Relaxed structures from a DFT study of one Se atom on free-standing graphene with a Stone-Wales defect

They can include metastable forms, forms that only their symmetry keeps from distorting, and reference structures, such as a clean host or a free molecule. Many lattices were held, and may come from another functional. Learned potentials proposed many of the starting structures, and made any amorphous part.

A sheet (72 C and 1 Se atoms), relaxed in r2SCAN+rVV10:
73
Lattice="14.7365 0 0 -7.3683 12.7622 0 0 0 14" pbc="T T F"
C 4.34 4.62 5.442
C 4.305 6.024 5.387
C 1.829 6.07 5.442
C 3.062 6.742 5.387
C 3.113 3.956 5.472
C 1.868 4.675 5.472
C 5.537 6.695 5.47
C 3.027 8.144 5.47
C 5.497 8.088 5.531
C 4.253 8.806 5.531
C 5.57 3.891 5.593
C 6.784 5.994 5.614
C 0.582 6.771 5.593
C 1.797 8.873 5.614
C 3.154 2.569 5.676
C 0.646 4.017 5.677
C 6.806 4.579 5.668
C 0.561 8.185 5.668
C 6.717 8.744 5.748
C 4.212 10.191 5.748
C 4.331 1.809 5.822
C 5.576 2.486 5.758
C -0.601 4.657 5.822
C -0.637 6.073 5.758
C 8.002 6.691 5.788
C 1.791 10.277 5.788
C 6.797 1.771 5.911
C 1.948 1.951 5.921
C 0.714 2.664 5.921
C 8.034 3.87 5.861
C 9.233 5.99 5.925
C -1.867 6.774 5.911
C 7.966 8.106 5.87
C -0.668 8.894 5.861
C 0.569 10.993 5.925
C 3.035 10.953 5.87
C 6.749 0.359 6
C 8.046 2.454 5.953
C 9.266 4.568 5.957
C -3.066 6.026 6
C 10.433 6.739 6.009
C -1.899 8.196 5.953
C 6.649 10.095 6.004
C -0.679 10.309 5.957
C 5.416 10.807 6.004
C 0.617 12.405 6.009
C 9.255 0.324 6.074
C 4.24 0.407 6.059
C 9.284 1.738 6.092
C -1.77 3.877 6.059
C 10.506 3.854 6.087
C 11.716 4.586 6.058
C -4.349 8.179 6.074
C -3.139 8.91 6.092
C 9.136 8.887 6.093
C -1.917 11.027 6.087
C -1.889 12.44 6.058
C 3.126 12.357 6.093
C 10.548 2.419 6.173
C -3.181 10.345 6.173
C 11.783 0.246 6.298
C 1.804 0.64 6.307
C 11.8 1.697 6.309
C -0.35 1.883 6.308
C 13.048 2.437 6.269
C -5.681 10.329 6.298
C -4.432 11.069 6.309
C -4.416 12.52 6.268
C 7.718 10.881 6.362
C 5.562 12.125 6.363
C 0.354 0.616 6.695
C 7.018 12.158 6.73
Se 0.024 0.044 8.613

A sheet (72 C and 1 Se atoms), relaxed in r2SCAN+rVV10:
73
Lattice="14.7365 0 0 -7.3683 12.7622 0 0 0 14" pbc="T T F"
C 1.947 1.95 5.337
C 0.713 2.662 5.319
C 3.164 2.59 5.387
C 0.659 4.038 5.373
C 3.132 3.995 5.443
C 1.892 4.712 5.441
C -0.371 1.826 5.535
C -0.595 4.662 5.549
C 1.763 0.593 5.576
C 4.332 1.815 5.569
C 4.229 0.4 5.702
C 0.301 0.515 5.715
C 13.05 2.409 5.713
C 5.575 2.492 5.684
C -1.771 3.867 5.669
C 5.571 3.906 5.734
C 4.346 4.648 5.666
C -0.63 6.078 5.678
C 1.851 6.088 5.675
C 0.596 6.779 5.744
C 6.795 1.77 5.815
C 11.718 4.581 5.809
C -1.866 6.772 5.807
C -1.896 12.44 5.834
C -4.44 12.508 5.759
C 6.744 0.356 5.873
C 11.81 1.677 5.929
C 10.552 2.41 5.923
C 8.044 2.453 5.885
C 10.511 3.849 5.887
C 8.033 3.869 5.911
C 6.798 4.585 5.904
C 9.268 4.57 5.947
C -3.069 6.023 5.855
C 4.307 6.032 5.903
C 3.068 6.744 5.915
C -1.899 8.193 5.888
C 0.57 8.18 5.924
C -0.668 8.893 5.925
C -3.184 10.341 5.935
C -1.923 11.027 5.905
C 9.254 0.322 6.049
C 9.288 1.731 5.957
C 9.233 5.993 6.029
C 10.433 6.738 5.988
C -4.354 8.181 6.046
C -3.145 8.912 5.96
C -0.681 10.31 5.966
C -4.449 11.066 5.967
C 0.612 12.405 6.004
C 6.77 5.992 6.084
C 1.798 8.859 6.114
C 0.566 10.994 6.05
C 11.792 0.249 6.16
C 5.526 6.687 6.152
C 7.994 6.694 6.166
C 3.027 8.124 6.186
C 9.146 8.897 6.229
C -5.651 10.334 6.221
C 1.788 10.27 6.186
C 7.043 12.231 6.241
C 3.124 12.36 6.208
C 3.026 10.945 6.342
C 7.952 8.101 6.363
C 5.588 12.142 6.383
C 5.485 8.056 6.461
C 4.229 8.767 6.48
C 6.71 8.706 6.625
C 4.188 10.169 6.58
C 7.773 10.98 6.645
C 5.397 10.816 6.707
C 6.646 10.094 6.938
Se 7.559 10.77 8.681

A sheet (72 C and 1 Se atoms), relaxed in r2SCAN+rVV10:
73
Lattice="14.7365 0 0 -7.3683 12.7622 0 0 0 14" pbc="T T F"
C 5.481 8.046 5.406
C 6.713 8.718 5.413
C 4.236 8.766 5.404
C 6.656 10.095 5.431
C 4.203 10.171 5.407
C 5.424 10.812 5.437
C 5.522 6.662 5.594
C 3.015 8.107 5.592
C 7.963 8.088 5.616
C 3.027 10.938 5.597
C 6.771 5.97 5.704
C 7.999 6.672 5.71
C 1.79 8.843 5.698
C 1.784 10.259 5.691
C 7.727 10.915 5.737
C 4.297 6.001 5.782
C 3.055 6.715 5.783
C 9.134 8.878 5.798
C 5.604 12.153 5.754
C 3.123 12.349 5.77
C 11.793 0.248 5.885
C 9.253 0.305 5.898
C 8.031 3.853 5.948
C 6.796 4.566 5.88
C 9.23 5.979 5.886
C -4.36 8.168 5.934
C 0.562 8.16 5.886
C -5.69 10.334 5.895
C -0.687 10.296 5.946
C 0.563 10.978 5.855
C 0.61 12.388 5.926
C 9.281 1.718 5.982
C 8.04 2.437 6
C 5.565 3.889 6.022
C 4.341 4.626 6.035
C 9.267 4.551 5.97
C 1.842 6.059 6.04
C 10.425 6.726 5.966
C 0.589 6.756 6.039
C -1.907 8.182 6.028
C -3.151 8.899 6.01
C -0.676 8.878 5.953
C 7.047 12.209 5.971
C 6.744 0.34 6.054
C 11.779 1.66 6.126
C 6.792 1.754 6.066
C 10.54 2.397 6.066
C 5.573 2.479 6.148
C 10.5 3.838 6.098
C -3.075 6.014 6.101
C -1.873 6.757 6.107
C -3.192 10.333 6.061
C -1.926 11.013 6.058
C -4.451 11.058 6.108
C -1.896 12.426 6.129
C 11.71 4.575 6.186
C -0.635 6.058 6.184
C 4.238 0.389 6.286
C 4.337 1.808 6.323
C 3.131 3.982 6.309
C 1.894 4.691 6.312
C -4.434 12.492 6.322
C -1.786 3.884 6.368
C -0.606 4.651 6.376
C 0.328 0.482 6.495
C 12.993 2.398 6.533
C 3.174 2.593 6.482
C 0.672 4.021 6.525
C 1.777 0.581 6.561
C 1.964 1.966 6.683
C 0.757 2.681 6.747
C -0.365 1.784 6.81
Se 13.425 1.865 8.596

A sheet (72 C and 1 Se atoms, net moment 2 μB), relaxed in r2SCAN+rVV10:
73
Lattice="14.7365 0 0 -7.3683 12.7622 0 0 0 14" pbc="T T F"
C 1.834 0.351 5.465
C 4.289 0.35 5.463
C 6.745 0.35 5.466
C 9.201 0.35 5.466
C 11.657 0.351 5.463
C 14.111 0.351 5.46
C -0.623 1.769 5.459
C 1.833 1.77 5.462
C 4.289 1.768 5.465
C 6.745 1.768 5.467
C 9.201 1.768 5.466
C 11.657 1.768 5.463
C 0.604 2.478 5.46
C 3.061 2.478 5.464
C 5.517 2.477 5.467
C 7.973 2.477 5.467
C 10.429 2.477 5.465
C 12.885 2.478 5.461
C -1.851 3.895 5.463
C 0.605 3.895 5.462
C 3.061 3.896 5.465
C 5.517 3.895 5.468
C 7.973 3.895 5.467
C 10.429 3.895 5.465
C -0.623 4.604 5.463
C 1.833 4.604 5.465
C 4.289 4.605 5.467
C 6.745 4.604 5.468
C 9.201 4.604 5.466
C 11.657 4.604 5.464
C -3.079 6.022 5.464
C -0.623 6.022 5.464
C 1.833 6.022 5.466
C 4.289 6.022 5.467
C 6.745 6.022 5.468
C 9.201 6.022 5.466
C -1.851 6.731 5.464
C 0.605 6.731 5.465
C 3.061 6.731 5.467
C 5.517 6.731 5.468
C 7.973 6.731 5.467
C 10.429 6.732 5.465
C -4.307 8.149 5.463
C -1.851 8.149 5.464
C 0.605 8.149 5.466
C 3.061 8.149 5.467
C 5.517 8.149 5.467
C 7.973 8.149 5.465
C -3.08 8.858 5.463
C -0.623 8.859 5.465
C 1.833 8.859 5.467
C 4.289 8.858 5.467
C 6.745 8.858 5.465
C 9.201 8.859 5.462
C -5.535 10.276 5.46
C -3.079 10.276 5.462
C -0.623 10.276 5.465
C 1.833 10.276 5.466
C 4.289 10.277 5.466
C 6.745 10.276 5.463
C -4.307 10.985 5.46
C -1.851 10.986 5.464
C 0.605 10.986 5.466
C 3.061 10.986 5.466
C 5.517 10.986 5.464
C 7.973 10.984 5.462
C -6.765 12.403 5.465
C -4.306 12.403 5.461
C -1.851 12.403 5.464
C 0.605 12.403 5.466
C 3.061 12.404 5.465
C 5.517 12.404 5.462
Se -6.169 12.732 8.541

A sheet (72 C and 1 Se atoms), relaxed in r2SCAN+rVV10:
73
Lattice="14.7365 0 0 -7.3683 12.7622 0 0 0 14" pbc="T T F"
C 0.471 0.319 5.292
C -6.693 12.329 6.35
C 1.867 0.389 6.711
C -4.313 10.992 6.709
C -4.289 12.42 6.729
C -5.551 10.266 6.781
C -3.094 10.287 6.791
C 7.95 10.942 6.766
C -1.858 10.995 6.848
C 4.294 0.358 6.883
C -4.314 8.152 6.921
C -1.863 8.157 6.9
C 0.593 8.158 6.916
C -3.091 8.863 6.861
C -0.632 8.865 6.89
C 1.822 8.867 6.943
C 9.193 8.857 6.916
C -0.632 10.285 6.89
C -1.85 12.409 6.903
C 6.743 0.357 6.987
C 1.818 1.76 7.031
C 4.282 1.776 6.961
C 6.742 1.775 7.033
C 3.052 2.48 7.024
C 5.512 2.486 7.01
C 3.052 3.9 7.038
C 5.509 3.899 7.044
C 1.821 4.614 7.011
C 4.277 4.608 7.029
C -3.09 6.03 7.032
C -0.634 6.034 7.008
C 1.822 6.027 6.967
C 4.278 6.029 7.011
C 9.193 6.024 7.048
C -1.863 6.741 6.978
C 0.592 6.738 6.951
C 3.053 6.737 6.971
C 5.508 6.739 7.035
C 7.964 6.732 7.027
C 10.421 6.735 7.001
C 3.052 8.157 6.963
C 5.509 8.153 7.044
C 7.965 8.152 6.988
C 4.277 8.863 7.006
C 6.74 8.863 7.042
C 1.82 10.282 6.993
C 0.593 10.992 6.963
C 0.597 12.411 7.017
C 9.19 0.359 7.134
C 7.968 2.481 7.115
C 0.591 3.913 7.106
C 7.964 3.901 7.112
C -0.635 4.619 7.122
C 6.739 4.608 7.07
C 9.195 4.608 7.123
C 6.738 6.027 7.053
C 4.268 10.281 7.088
C 6.745 10.286 7.052
C 3.045 10.991 7.099
C 9.194 1.772 7.198
C -1.864 3.915 7.231
C 10.423 3.902 7.208
C 11.644 4.615 7.151
C 3.043 12.408 7.207
C 0.588 2.501 7.288
C 10.429 2.479 7.32
C 5.492 10.988 7.264
C 11.619 0.338 7.495
C 11.642 1.78 7.525
C 12.877 2.524 7.521
C -0.605 1.923 7.721
C 5.403 12.317 7.68
Se 14.164 0.318 8.708

A sheet (72 C and 1 Se atoms), relaxed in r2SCAN+rVV10:
73
Lattice="14.7365 0 0 -7.3683 12.7622 0 0 0 14" pbc="T T F"
C 4.298 0.353 5.776
C 6.752 0.355 5.759
C 9.207 0.353 5.776
C 1.841 1.772 5.831
C 4.296 1.771 5.772
C 6.753 1.772 5.756
C 9.21 1.77 5.775
C 11.665 1.773 5.836
C 0.611 2.489 5.848
C 3.064 2.48 5.785
C 5.524 2.481 5.757
C 7.982 2.48 5.759
C 10.441 2.479 5.791
C -1.843 3.904 5.802
C 0.611 3.904 5.798
C 3.066 3.901 5.768
C 5.524 3.899 5.753
C 7.982 3.899 5.756
C 10.439 3.901 5.775
C -0.616 4.613 5.795
C 1.84 4.611 5.77
C 4.295 4.609 5.754
C 6.753 4.609 5.751
C 9.211 4.609 5.76
C 11.666 4.611 5.776
C -3.071 6.028 5.763
C -0.616 6.029 5.771
C 1.84 6.028 5.758
C 4.296 6.028 5.751
C 6.753 6.028 5.753
C 9.21 6.027 5.756
C -1.844 6.738 5.764
C 0.612 6.737 5.761
C 3.068 6.736 5.753
C 5.524 6.738 5.755
C 7.981 6.737 5.758
C 10.437 6.736 5.759
C -4.298 8.154 5.765
C -1.843 8.155 5.761
C 0.612 8.155 5.758
C 3.067 8.154 5.758
C 5.523 8.156 5.769
C 7.982 8.156 5.773
C -3.071 8.863 5.767
C -0.616 8.863 5.76
C 1.839 8.863 5.761
C 4.294 8.863 5.77
C 6.753 8.868 5.786
C 9.21 8.863 5.777
C -5.525 10.28 5.807
C -3.071 10.281 5.777
C -0.616 10.28 5.761
C 1.839 10.28 5.771
C 4.293 10.28 5.799
C 6.753 10.281 5.832
C -4.297 10.988 5.802
C -1.843 10.99 5.766
C 0.611 10.989 5.764
C 3.065 10.988 5.795
C 5.518 10.988 5.848
C -4.297 12.406 5.806
C -1.843 12.407 5.764
C 0.611 12.407 5.764
C 3.065 12.405 5.803
C 1.847 0.352 5.855
C 11.659 0.35 5.852
C -0.615 1.797 5.933
C 12.894 2.489 5.852
C 7.986 10.986 5.856
C -6.736 12.397 5.946
C 5.504 12.396 5.934
C 14.119 0.356 6.107
Se 14.157 0.337 8.249

A sheet (72 C and 1 Se atoms), relaxed in r2SCAN+rVV10:
73
Lattice="14.7365 0 0 -7.3683 12.7622 0 0 0 14" pbc="T T F"
C 7.343 12.178 5.29
C -6.651 12.389 6.353
C -5.529 10.263 6.742
C 7.969 10.947 6.722
C -4.305 10.998 6.719
C 1.87 0.404 6.768
C -3.084 10.295 6.8
C -4.295 12.434 6.787
C 4.297 0.37 6.922
C 0.603 6.748 6.946
C -4.3 8.157 6.913
C -1.852 8.165 6.897
C 0.603 8.167 6.921
C -3.08 8.871 6.858
C -0.623 8.874 6.896
C 9.208 8.862 6.895
C -0.624 10.295 6.907
C -1.85 11.005 6.869
C -1.846 12.419 6.929
C 6.749 0.367 7.009
C 4.293 1.785 6.993
C 3.066 2.49 7.044
C 5.523 2.497 7.033
C 3.064 3.912 7.046
C 1.833 4.624 7.008
C 4.289 4.62 7.039
C -3.079 6.037 7.023
C -0.623 6.043 6.995
C 1.833 6.038 6.965
C 4.289 6.04 7.015
C 9.205 6.033 7.041
C -1.852 6.749 6.968
C 3.063 6.747 6.975
C 7.974 6.743 7.018
C 10.433 6.741 6.994
C 5.519 6.751 7.034
C 3.062 8.168 6.971
C 5.519 8.166 7.043
C 7.973 8.163 6.971
C 1.831 8.877 6.955
C 4.286 8.875 7.016
C 6.75 8.876 7.032
C 1.828 10.291 7.014
C 6.756 10.304 7.039
C 0.601 11.002 6.984
C 0.603 12.42 7.039
C 1.836 1.775 7.052
C 6.75 1.786 7.055
C 7.978 2.492 7.13
C 0.602 3.922 7.088
C 5.521 3.91 7.058
C 7.975 3.911 7.119
C -0.625 4.626 7.1
C 6.749 4.619 7.077
C 9.206 4.618 7.122
C 11.655 4.621 7.138
C 6.748 6.039 7.051
C 4.278 10.291 7.111
C 3.053 11 7.127
C 9.196 0.368 7.157
C 9.203 1.782 7.214
C -1.853 3.92 7.209
C 10.433 3.91 7.203
C 3.048 12.416 7.236
C 0.601 2.509 7.263
C 10.439 2.488 7.325
C 5.499 11 7.292
C 11.623 0.345 7.524
C 11.651 1.787 7.528
C 12.888 2.528 7.496
C -0.594 1.921 7.68
C 5.404 12.322 7.723
Se 14.178 0.336 8.71

A sheet (72 C and 1 Se atoms), relaxed in r2SCAN+rVV10:
73
Lattice="14.7365 0 0 -7.3683 12.7622 0 0 0 14" pbc="T T F"
Se 13.945 0.456 5.822
C 1.129 0.147 5.915
C 7.805 11.709 5.912
C 2.022 0.557 6.914
C 7.896 10.731 6.912
C -0.613 1.965 7.09
C 5.359 12.309 7.088
C -5.564 10.231 7.307
C -4.335 11.01 7.337
C -4.274 12.464 7.308
C 11.612 0.338 7.411
C 11.644 1.785 7.443
C 1.901 1.886 7.365
C 12.881 2.536 7.411
C 0.623 2.57 7.369
C 6.685 10.172 7.364
C 5.453 10.936 7.368
C -3.122 10.31 7.634
C 4.291 0.382 7.681
C 10.435 2.483 7.706
C -1.862 3.93 7.719
C 9.182 8.855 7.681
C 3.034 12.41 7.72
C 9.186 0.364 7.84
C 4.291 1.797 7.84
C 9.198 1.781 7.833
C 3.071 2.529 7.803
C 0.602 3.939 7.773
C 10.425 3.905 7.833
C -0.635 4.635 7.828
C 11.645 4.624 7.84
C 7.957 8.147 7.84
C -4.324 8.164 7.809
C 6.713 8.838 7.803
C -3.109 8.887 7.774
C 4.257 10.271 7.773
C -1.882 11.01 7.773
C 3.036 10.994 7.828
C -1.864 12.425 7.809
C 6.733 0.368 7.919
C -3.094 6.042 7.915
C 10.415 6.747 7.919
C -1.873 6.759 7.937
C -1.881 8.18 7.901
C -0.65 8.883 7.945
C -0.656 10.301 7.901
C 0.578 11.004 7.937
C 0.588 12.42 7.915
C 6.742 1.784 7.974
C 5.513 2.496 8.004
C 7.974 2.49 7.96
C 3.056 3.929 8.019
C 7.969 3.907 8.015
C 1.822 4.633 7.99
C 9.199 4.611 7.96
C 9.194 6.031 7.974
C -0.643 6.051 7.962
C 7.963 6.74 8.004
C 0.581 6.756 8.045
C 0.576 8.175 8.037
C 5.493 8.15 8.019
C 1.808 8.88 8.045
C 4.266 8.867 7.99
C 1.806 10.293 7.962
C 5.511 3.91 8.107
C 4.28 4.623 8.139
C 6.742 4.615 8.106
C 1.812 6.045 8.097
C 6.737 6.034 8.107
C 5.504 6.743 8.139
C 3.039 8.169 8.096
C 4.273 6.041 8.178
C 3.043 6.751 8.155

A sheet (72 C and 1 Se atoms, net moment 2 μB), relaxed in r2SCAN+rVV10:
73
Lattice="14.7365 0 0 -7.3683 12.7622 0 0 0 14" pbc="T T F"
C -6.932 12.511 5.697
Se 13.606 0.652 5.922
C -6.459 12.237 6.992
C -0.685 1.968 7.267
C 5.321 12.371 7.268
C 1.919 0.331 7.544
C 0.593 2.509 7.512
C 8.04 10.934 7.544
C 5.492 10.993 7.512
C 1.843 1.762 7.562
C 6.763 10.284 7.562
C 11.579 0.366 7.671
C 11.609 1.805 7.72
C 12.84 2.551 7.671
C 3.046 2.478 7.853
C 0.595 3.905 7.857
C 3.05 3.901 7.95
C 5.515 8.169 7.95
C 6.745 8.885 7.853
C 4.283 10.294 7.857
C 4.277 1.779 8.031
C 10.409 2.498 7.997
C -1.873 3.93 7.993
C -0.632 4.617 8.005
C 1.823 4.612 7.971
C 4.275 4.614 8.047
C 5.51 6.752 8.047
C 7.966 8.168 8.031
C 4.285 8.877 7.971
C -5.519 10.266 7.952
C 3.053 11 8.006
C -4.282 12.408 7.952
C 3.028 12.419 7.994
C 4.293 0.363 8.11
C 9.182 0.369 8.147
C 9.183 1.786 8.121
C 5.501 2.492 8.129
C 5.504 3.909 8.1
C 10.412 3.916 8.121
C 6.731 4.621 8.138
C 11.639 4.625 8.146
C 1.825 6.029 8.088
C 4.28 6.036 8.063
C 6.735 6.04 8.1
C 3.054 6.744 8.086
C 7.96 6.751 8.129
C 3.059 8.166 8.088
C 9.2 8.862 8.109
C -4.292 10.986 8.051
C 6.73 1.784 8.207
C 7.958 2.495 8.187
C 7.957 3.914 8.172
C 9.186 4.622 8.186
C -3.089 6.037 8.244
C -0.627 6.03 8.163
C 9.188 6.041 8.207
C 0.6 6.74 8.166
C -4.312 8.16 8.245
C 0.603 8.16 8.228
C 1.83 8.872 8.166
C -3.081 10.286 8.235
C 1.832 10.289 8.164
C -1.855 12.416 8.245
C 0.595 12.418 8.244
C 6.737 0.366 8.253
C -1.855 6.739 8.255
C 10.419 6.744 8.252
C -1.854 8.158 8.303
C -3.083 8.866 8.284
C -0.624 8.868 8.292
C -0.624 10.288 8.303
C -1.852 10.998 8.284
C 0.604 10.998 8.256

A sheet (72 C and 1 Se atoms), relaxed in r2SCAN+rVV10:
73
Lattice="14.7365 0 0 -7.3683 12.7622 0 0 0 14" pbc="T T F"
Se 13.989 0.434 5.188
C -7.193 12.662 6.488
C -6.547 12.288 7.579
C 1.919 0.328 8.099
C 8.044 10.936 8.099
C 1.797 1.698 8.344
C -5.487 10.251 8.31
C 6.796 10.357 8.344
C -4.254 10.964 8.326
C -4.253 12.388 8.31
C 4.309 0.348 8.513
C 4.267 1.765 8.541
C 0.481 2.308 8.489
C 3.021 2.449 8.496
C 7.973 8.184 8.541
C 6.758 8.921 8.496
C 9.222 8.857 8.514
C -3.048 10.268 8.502
C 5.61 11.192 8.488
C -0.809 1.614 8.599
C 5.489 2.49 8.634
C 0.541 3.792 8.571
C 3.029 3.873 8.56
C 5.489 3.908 8.642
C 1.785 4.551 8.562
C 4.256 4.608 8.602
C 1.818 5.995 8.591
C 4.275 6.04 8.597
C 6.728 6.055 8.642
C 0.602 6.719 8.625
C 3.054 6.745 8.587
C 5.506 6.772 8.602
C 7.957 6.764 8.635
C -4.291 8.15 8.606
C -1.834 8.141 8.645
C 0.62 8.15 8.634
C 3.085 8.19 8.591
C 5.529 8.203 8.56
C -3.058 8.849 8.587
C -0.603 8.857 8.641
C 1.85 8.882 8.624
C 4.319 8.94 8.561
C -0.599 10.281 8.644
C 4.354 10.398 8.57
C -1.824 10.987 8.587
C -1.835 12.404 8.606
C 5.566 12.656 8.598
C 6.747 0.363 8.687
C 11.646 0.424 8.73
C 6.719 1.784 8.699
C 12.824 2.464 8.731
C -1.88 3.884 8.727
C 7.939 3.925 8.74
C -0.645 4.564 8.658
C 6.717 4.63 8.682
C -3.085 6.026 8.718
C -0.622 6.001 8.662
C 9.182 6.052 8.699
C -1.845 6.721 8.683
C 10.428 6.738 8.688
C 1.86 10.301 8.661
C 0.625 11 8.682
C 3.093 11.039 8.657
C 0.608 12.421 8.716
C 3.065 12.448 8.726
C 9.193 0.382 8.758
C 9.156 1.796 8.79
C 11.571 1.828 8.791
C 7.935 2.502 8.756
C 10.372 2.519 8.812
C 10.391 3.935 8.791
C 9.169 4.639 8.756
C 11.634 4.61 8.759

A sheet (72 C and 1 Se atoms), relaxed in r2SCAN+rVV10:
73
Lattice="14.7365 0 0 -7.3683 12.7622 0 0 0 14" pbc="T T F"
Se -0.422 0.97 5.34
C -0.389 1.832 7.204
C 0.302 0.464 7.26
C 1.791 0.592 7.436
C 0.75 2.684 7.375
C 1.958 1.974 7.463
C 13.003 2.425 7.61
C 0.673 4.024 7.634
C 3.165 2.6 7.697
C -1.789 3.872 7.689
C -0.599 4.662 7.704
C -4.433 12.506 7.656
C 4.242 0.404 7.754
C 11.806 1.693 7.845
C 4.336 1.821 7.791
C -4.452 11.062 7.844
C 10.541 2.422 7.936
C 10.5 3.854 7.937
C 3.125 3.983 7.889
C 11.706 4.585 7.853
C 1.888 4.69 7.874
C -3.074 6.025 7.925
C -0.632 6.061 7.884
C -1.874 6.766 7.925
C -3.184 10.341 7.908
C -1.922 11.022 7.927
C 7.055 12.196 7.946
C -1.891 12.441 7.883
C 6.748 0.357 7.965
C 9.287 1.738 8.015
C 6.796 1.77 7.986
C 5.573 2.495 7.957
C 8.046 2.456 8.036
C 10.425 6.743 8.048
C -1.903 8.191 7.982
C -3.146 8.91 7.974
C -0.68 10.306 8.049
C 11.809 0.246 8.066
C 9.261 0.32 8.083
C 5.564 3.903 8.107
C 8.033 3.873 8.11
C 4.339 4.634 8.128
C 9.26 4.573 8.072
C 9.229 5.999 8.147
C 1.838 6.067 8.101
C 0.592 6.764 8.053
C -4.358 8.183 8.057
C -0.671 8.889 8.063
C -5.682 10.354 8.061
C 0.572 10.99 8.141
C 0.622 12.404 8.067
C 6.796 4.588 8.214
C 0.566 8.171 8.169
C 9.134 8.899 8.187
C 7.724 10.959 8.223
C 5.611 12.163 8.212
C 3.137 12.361 8.199
C 3.054 6.729 8.341
C 8 6.7 8.334
C 1.79 10.274 8.322
C 4.297 6.017 8.351
C 6.773 5.991 8.378
C 7.968 8.114 8.404
C 1.791 8.856 8.354
C 3.034 10.954 8.404
C 5.523 6.685 8.5
C 3.016 8.123 8.488
C 6.716 8.756 8.626
C 6.655 10.125 8.599
C 4.208 10.193 8.624
C 5.428 10.829 8.589
C 5.481 8.074 8.66
C 4.238 8.786 8.658

A sheet (72 C and 1 Se atoms), relaxed in r2SCAN+rVV10:
73
Lattice="14.7365 0 0 -7.3683 12.7622 0 0 0 14" pbc="T T F"
C -5.28 12.597 5.946
Se 14.064 0.419 6.139
C -6.507 12.236 6.825
C 5.345 12.325 7.154
C 1.856 0.439 7.322
C -0.641 1.947 7.263
C 11.586 0.359 7.403
C 11.609 1.794 7.439
C 7.972 10.907 7.38
C 5.462 10.967 7.43
C 12.847 2.527 7.48
C 6.73 10.265 7.494
C -4.308 12.387 7.507
C 1.801 1.847 7.63
C 0.585 2.547 7.6
C 4.278 0.367 7.661
C 4.257 1.776 7.748
C 9.166 1.782 7.744
C 10.398 2.491 7.661
C -5.566 10.238 7.681
C 4.252 10.28 7.733
C -4.337 10.972 7.688
C 3.013 12.414 7.675
C 6.715 0.365 7.827
C 9.162 0.367 7.766
C 6.712 1.78 7.831
C 3.018 2.507 7.788
C 5.48 2.487 7.845
C 7.94 2.49 7.83
C -1.889 3.922 7.794
C 10.393 3.905 7.814
C 6.717 8.863 7.775
C 3.025 10.999 7.772
C -1.878 12.417 7.783
C 0.572 12.418 7.845
C 0.574 3.942 7.866
C 3.027 3.922 7.933
C 5.482 3.905 7.923
C 7.938 3.904 7.886
C -0.661 4.631 7.902
C 6.709 4.609 7.939
C 9.168 4.608 7.903
C 11.62 4.616 7.881
C 7.936 8.148 7.881
C 5.488 8.161 7.885
C 9.169 8.845 7.874
C 4.258 8.872 7.886
C -3.117 10.281 7.85
C -0.66 10.294 7.935
C 1.798 10.295 7.906
C -1.886 10.998 7.854
C 0.571 11.003 7.901
C 1.802 4.633 7.981
C 4.255 4.622 7.972
C -3.113 6.03 7.987
C -0.659 6.045 8.016
C 4.256 6.039 8.009
C 6.71 6.028 7.961
C 9.166 6.025 7.968
C -1.888 6.746 8.023
C 5.486 6.746 7.968
C 7.937 6.731 7.956
C 10.395 6.734 7.993
C 3.03 6.753 8.037
C -4.339 8.147 7.969
C -1.888 8.164 8.016
C 0.57 8.172 8.038
C 3.031 8.172 7.992
C -3.117 8.865 7.956
C -0.659 8.876 8.006
C 1.8 8.88 7.991
C 1.8 6.049 8.051
C 0.57 6.753 8.054
